r2SCAN+SOC run on BaLa2PtO5 (space group No. 127), conduction electrons finished: thermopower S with 1e+18 carriers/cm³ at 300 K = -516 uV/K, thermopower S with 1e+19 carriers/cm³ at 300 K = -320 uV/K, thermopower S with 1e+20 carriers/cm³ at 300 K = -142 uV/K, thermopower S with 1e+21 carriers/cm³ at 300 K = -37 uV/K
HSE06+SOC run on RhIn3 (space group No. 136), conduction electrons finished: thermopower S with 1e+18 carriers/cm³ at 300 K = -2 uV/K, thermopower S with 1e+19 carriers/cm³ at 300 K = -2 uV/K, thermopower S with 1e+20 carriers/cm³ at 300 K = -2 uV/K, thermopower S with 1e+21 carriers/cm³ at 300 K = 0 uV/K